Relaxed structures from a DFT study of the reaction Pb (adatom) + Ge (top layer) → Pb (top layer) + Ge (adatom) (an adatom's exchange into the top layer) on clean Ge(001)-2×1

They can include metastable forms and reference structures, such as a clean host or a free molecule. Learned potentials proposed many of the starting structures, and made any amorphous part.

A slab (Ge112H32Pb), relaxed in r2SCAN+rVV10 with the first 64 atoms held:
145
Lattice="16.001 0 0 0 16.001 0 0 0 25" pbc="T T F"
H 2 0.829 6
H 6 0.829 6
H 10.001 0.829 6
H 14.001 0.829 6
H 2 3.171 6
H 6 3.171 6
H 10.001 3.171 6
H 14.001 3.171 6
H 2 4.829 6
H 6 4.829 6
H 10.001 4.829 6
H 14.001 4.829 6
H 2 7.171 6
H 6 7.171 6
H 10.001 7.171 6
H 14.001 7.171 6
H 2 8.83 6
H 6 8.83 6
H 10.001 8.83 6
H 14.001 8.83 6
H 2 11.172 6
H 6 11.172 6
H 10.001 11.172 6
H 14.001 11.172 6
H 2 12.83 6
H 6 12.83 6
H 10.001 12.83 6
H 14.001 12.83 6
H 2 15.172 6
H 6 15.172 6
H 10.001 15.172 6
H 14.001 15.172 6
Ge 2 2 7
Ge 6 2 7
Ge 10.001 2 7
Ge 14.001 2 7
Ge 2 6 7
Ge 6 6 7
Ge 10.001 6 7
Ge 14.001 6 7
Ge 2 10.001 7
Ge 6 10.001 7
Ge 10.001 10.001 7
Ge 14.001 10.001 7
Ge 2 14.001 7
Ge 6 14.001 7
Ge 10.001 14.001 7
Ge 14.001 14.001 7
Ge 0 2 8.414
Ge 4 2 8.414
Ge 8.001 2 8.414
Ge 12.001 2 8.414
Ge 0 6 8.414
Ge 4 6 8.414
Ge 8.001 6 8.414
Ge 12.001 6 8.414
Ge 0 10.001 8.414
Ge 4 10.001 8.414
Ge 8.001 10.001 8.414
Ge 12.001 10.001 8.414
Ge 0 14.001 8.414
Ge 4 14.001 8.414
Ge 8.001 14.001 8.414
Ge 12.001 14.001 8.414
Ge 7.985 0 9.823
Ge 12.07 -0.001 9.825
Ge 4 4 9.833
Ge 7.946 4.002 9.83
Ge 12.021 4.008 9.843
Ge 15.951 3.999 9.83
Ge 4.064 7.997 9.819
Ge 7.987 7.998 9.818
Ge 12.05 7.991 9.811
Ge 15.985 8.001 9.824
Ge 4.022 12.008 9.815
Ge 7.947 12.001 9.826
Ge 11.987 12.008 9.812
Ge 15.949 12.005 9.811
Ge 4.054 15.994 9.835
Ge 15.99 15.997 9.828
Ge 10.034 -0.001 11.138
Ge 2.034 7.956 11.14
Ge 10.027 7.996 11.14
Ge 1.982 11.995 11.135
Ge 1.963 4.015 11.183
Ge 9.971 4.02 11.175
Ge 9.965 11.977 11.176
Ge 2.021 15.986 11.173
Ge 6.03 0.003 11.333
Ge 14.04 0.014 11.336
Ge 5.968 3.994 11.318
Ge 13.996 4.021 11.343
Ge 6.034 7.988 11.315
Ge 14.009 7.974 11.301
Ge 5.975 12.006 11.316
Ge 13.96 12.042 11.264
Ge 10.003 1.994 12.537
Ge 2.096 9.981 12.482
Ge 9.996 14.003 12.536
Ge 2 1.991 12.552
Ge 1.961 6.01 12.596
Ge 10.004 6.035 12.574
Ge 10.026 9.959 12.567
Ge 13.943 10.033 12.64
Ge 1.963 13.96 12.569
Ge 6.024 9.999 12.749
Ge 5.993 2.002 12.793
Ge 14.002 2.013 12.797
Ge 5.977 5.986 12.774
Ge 14.041 6.01 12.83
Ge 6.004 14.002 12.788
Ge 13.974 14.003 12.785
Ge 0.067 10.04 13.831
Ge 3.909 1.88 14.143
Ge 11.917 1.861 14.133
Ge 8.083 2.123 14.127
Ge 0.082 2.168 14.145
Ge 8.052 5.884 14.123
Ge 3.913 6.142 14.135
Ge 11.948 6.098 14.14
Ge 3.965 9.807 14.106
Ge 11.976 9.944 14.124
Ge 8.079 10.103 14.114
Ge 8.087 13.874 14.134
Ge 3.911 14.135 14.129
Ge 11.909 14.18 14.138
Ge 0.117 6.019 14.228
Ge 0.034 13.908 14.175
Ge 8.983 0.003 14.932
Ge 3.006 4.019 14.917
Ge 11.011 3.985 14.872
Ge 3.143 11.955 14.892
Ge 11.025 12.049 14.862
Ge 0.982 0.041 14.963
Ge 8.854 7.992 15.031
Ge 0.906 8.129 15.374
Ge 0.714 11.872 15.487
Ge 3.384 0.001 15.75
Ge 0.635 4.047 15.746
Ge 8.631 4.004 15.714
Ge 8.646 11.984 15.714
Ge 11.377 0.02 15.762
Ge 3.44 8.011 15.771
Pb 11.507 8.034 16.122
Ge 15.364 9.842 16.301
